DFT results

The (100) surface of InAu2Sb (Pmmn) (6.6 Å film) was studied in DFT-LDA (remark: doubtful: it includes the strain energy of another functional's geometry), where its surface energy equals 1.00 J/m2.
Within r2SCAN+SOC, the (101) surface of Y3AgZn2 (P4/mmm) (10.1 Å film) is found to have a surface energy of 1.39 J/m2.
Within r2SCAN+D3(BJ), a neutral hydrogen vacancy (VH) in YHBr2 (R3m, No. 160) (28 atoms per supercell) is found to have a net spin moment of the cell of 1 μB and a largest spin moment on one atom of 0.080 μB.
ordered Zr3Se0.5S1.5 (Amm2, No. 38) was studied in OFR2, where its calculated band gap equals 0.00 eV.